{"compound": "Hf3 Se8 Zr1", "space_group": "#12", "system": "-1% biaxial strain parallel to (100)", "method": "revPBE", "computed minimum direct band gap [eV]": 0.492}
{"compound": "Cd3 Se1 Te2", "space_group": "#44", "system": "+2.25% biaxial strain parallel to (001)", "method": "PBEsol", "computed minimum direct band gap [eV]": 0.424}